First-principles data

According to B2GP-PLYP-D3(BJ)//ωB97X-D3(BJ), the gas-phase dissociative electron attachment e⁻ + Co(CO)2(NO)(py) → Co(CO)2(py) + NO⁻ (py: pyridine) (remark: not checked against measurements; spin-contaminated) has a thermochemical threshold energy at 0 K of 2.04 eV. At the HSE06 on r²SCAN geometries level, a Ga atom (bonded to 5 O at 1.84 to 2.21 Å) in a-InGaO (In:Ga = 1:2) (defect-free, quenched sample 5) (remark: such values missed their lab check; a learned potential made the glass) shows a quadrupole coupling C_Q of ⁷¹Ga of 17.4 MHz. According to B2GP-PLYP-D3(BJ)//ωB97X-D3(BJ), the gas-phase dissociative ionization e⁻ + ScH(OiPr)2 → Sc(OiPr)2⁺ + H + 2 e⁻ (remark: not checked against measurements) has a thermochemical threshold energy at 0 K of 8.52 eV. According to DFT (r2SCAN), a Ga atom (bonded to 4 O; 2.61 Å from the defect) at interstitial H (charge -1; as a hydroxyl; nearest metals Ga at 2.4 Å, Ga at 2.6 Å, Ga at 2.6 Å, Zn at 2.7 Å and Zn at 2.8 Å) in amorphous In-Ga-Zn-O (In:Ga:Zn = 1:1:4) (remark: such values missed their lab check; a learned potential made the glass; it may ionize in a larger cell; metals trap two of the electrons, and in HSE06 such forms are almost never as stable as charge +1; includes a lasting rearrangement of the glass; the sign means little, as η is near 1) has a quadrupole coupling C_Q of ⁷¹Ga of 10.0 MHz and a field-gradient asymmetry η of 1. According to RPBE + harmonic transition-state theory on rescaled r²SCAN geometries and vibrations, B hopping between interstitial positions in Ti<sub>2</sub>AlN (P6<sub>3</sub>/mmc) (in the slowest direction, along [001]) (remark: not checked against measurements) has a log10 of the diffusivity in m²/s (100 °C) of -66.6, a log10 of the diffusivity in m²/s (400 °C) of -39.3, a log10 of the diffusivity in m²/s (800 °C) of -26.7, an activation energy of diffusion (Arrhenius slope at 400 °C) of 4.52 eV and a log10 of the diffusion prefactor D0 in m²/s (400 °C) of -5.5. According to LC-ωPBE-D3(BJ)/SMD//B3LYP-D4, the cleavage of the Si–O bond in Si(OH)<sub>3</sub>-OH by aqueous H<sub>2</sub>PO<sub>4</sub>⁻ (3 further explicit waters, etchant at 1 mol/L, associative path) (remark: this method missed its lab check) has a Gibbs energy of the third transition state relative to the separated reactants (Si-O breaks, 25 °C) of 54.0 kJ/mol. According to binary-encounter-Bethe (BEB) theory on G0W0 levels//ωB97X-D3(BJ), gaseous Me2CO (name: acetone) (remark: this method missed its lab check) has a peak total electron-impact ionization cross section of 9.38 Å². According to DFT (r2SCAN), β-phase Ga<sub>2</sub>O<sub>3</sub> (C2/m) doped on Ga sites to Ti/(Ti + Ga) = 1.67 at.% (6.3×10²⁰ Ti atoms/cm³) (periodic array of neutral dopants, site beside 6 O, at the undoped r2SCAN lattice, site symmetry m) (remark: not checked against measurements) has a mean nearest-neighbor distance of Ti of 2.042 Å, a shortest nearest-neighbor distance of Ti of 1.955 Å, a longest nearest-neighbor distance of Ti of 2.132 Å, a displacement of Ti from the lattice site of 0.02 Å, a magnetic moment per dopant of 0.89 μB and a mean nearest-neighbor distance of the replaced atom in the undoped host of 1.998 Å. At the r²SCAN+rVV10 level, the reaction O-H* + O-Zr(NMe2)3* → (O)2Zr(NMe2)2* + HNMe2 (later ligand exchange; following O-H* + Zr(NMe2)4 → O-Zr(NMe2)3* + HNMe2; the grafted Zr is bonded to one O and two OH of the surface) on hydroxylated hexagonal La<sub>2</sub>O<sub>3</sub>(0001) surface with 10.0 OH/nm² (1.20 nm² cell) (remark: this method missed its lab check on barriers) shows an activation barrier of 0.27 eV, a reverse barrier (from the adsorbed products) of 0.75 eV and an overall barrier (largest rise from any state to a later one, desorption included) of 0.72 eV. At the harmonic transition-state theory on rev-vdW-DF2 level, the dissociation of adsorbed AlHI into adsorbed AlH and I on the Al/Ir-terminated IrAl(110) surface (remark: this method missed its lab check on barriers) shows a log10 of the backward rate constant in s⁻¹ (300 °C, per site at unit coverages) of 8.0. According to LAK on r²SCAN geometries, an O atom (bonded to 1 In and 2 Ga; 3.42 Å from the defect) at interstitial H (charge +1; as a hydroxyl; nearest metals Ga at 2.3 Å, Ga at 2.4 Å, Ga at 2.7 Å, Ga at 3.0 Å and Ga at 3.0 Å) in amorphous In-Ga-Zn-O (In:Ga:Zn = 1:4:1) (remark: such values missed their lab check; a learned potential made the glass) has a quadrupole coupling C_Q of ¹⁷O of 5.22 MHz. According to harmonic transition-state theory on RPBE//rev-vdW-DF2, the reaction NH3* → NH2* + H* on Rh(211) precovered with 1.7 (MeCp) per nm² (1.78 nm² cell) (remark: the layer has a lower arrangement that the search missed; any barrier to entering the layer is left out) has a log10 of the reaction probability per collision from the gas (300 °C, if the layer doesn't block it) of -9.5.